{"formula": "InAlP2 (P-4m2) with O on 1.56% of the P sites (3.4×10²⁰ cm⁻³)", "case": "ordered alloy, periodic array of neutral dopants, at the undoped r2SCAN lattice, no spin-orbit coupling", "xc": "TASK on r2SCAN geometries", "remark": "not checked against measurements", "O contribution to the conduction band minimum [%]": 0.2, "exchange splitting of the conduction band minimum (minority minus majority spin) [eV]": 0.012}
{"formula": "AlP (F-43m) with O on 1.56% of the P sites (3.8×10²⁰ cm⁻³)", "case": "periodic array of neutral dopants, at the undoped r2SCAN lattice, site symmetry 3m, no spin-orbit coupling", "xc": "TASK on r2SCAN geometries", "remark": "not checked against measurements", "O contribution to the conduction band minimum [%]": 0.9, "exchange splitting of the conduction band minimum (minority minus majority spin) [eV]": -0.040}
{"formula": "AlP (F-43m) with O on 6.25% of the P sites (1.5×10²¹ cm⁻³)", "case": "periodic array of neutral dopants, at the undoped r2SCAN lattice, site symmetry 3m, no spin-orbit coupling", "xc": "TASK on r2SCAN geometries", "remark": "not checked against measurements", "O contribution to the conduction band minimum [%]": 1.7, "exchange splitting of the conduction band minimum (minority minus majority spin) [eV]": -0.083}